DFT results

Within HSE, a N_O-N_O pair in β-Ga2O3 (charge +1, spin 1/2, on the O site with 3 Ga at a mean 1.87 Å and the O site with 3 Ga at a mean 1.87 Å, about C2h symmetry, nucleus: Ga with 4 O at 1.83 to 1.86 Å, 4.16 Å from the atom with the most spin, mean of 4 alike) (remark: this charge is never the stable one; the isotropic part lacks core polarization) is found to have a ⁶⁹Ga isotropic hyperfine coupling of -2.62 MHz and a b(⁶⁹Ga) (axial hf term, A∥ = a + 2b) of 0.19 MHz.

Within HSE, a vacancy of Ga in wurtzite GaN (P63mc) (charge -1, spin 1, about Cs symmetry, nucleus: Ga with 4 N at 1.92 to 1.95 Å, 1.92 Å from the atom with the most spin, mean of 4 alike) (remark: the isotropic part lacks core polarization) is found to have a ⁶⁹Ga isotropic hyperfine coupling of -51.0 MHz and a b(⁶⁹Ga) (axial hf term, A∥ = a + 2b) of 0.48 MHz.